Calculated properties

## gas-phase dissociation NiH(acac) → NiH + acac, acac: acetylacetonato
B2GP-PLYP-D3(BJ)//ωB97X-D3(BJ) results
remark: not checked against measurements; spin-contaminated
bond strength (BDE, 0 K): 4.03 eV

## amorphous In-Ga-Zn oxide (In:Ga:Zn = 2:1:1), O atom (bonded to 1 In and 3 Ga; 2.83 Å from the defect) at an O vacancy (charge +2; the missing O was bonded to 2 Ga and 1 Zn; nearest metals Zn at 2.0 Å, Ga at 2.2 Å, Ga at 2.3 Å, Ga at 2.5 Å and Ga at 3.3 Å)
LAK on r2SCAN geometries results
remark: such values missed their lab check; a learned potential made the glass; the sign means little, as η is near 1
¹⁷O C_Q: -2.77 MHz

## gaseous SeCl(NEtMe), name: chloro(ethylmethylamido)selenium
ωB97M-V//ωB97X-D3(BJ) results
remark: not checked against measurements
vertical IE: 8.68 eV
AEA (anion consists of loosely bound fragments): 1.69 eV

## tetragonal Ir3Si in I4/mcm, No. 140
rev-vdW-DF2 results
heat of formation at 298 K from harmonic phonons: -0.351 eV per atom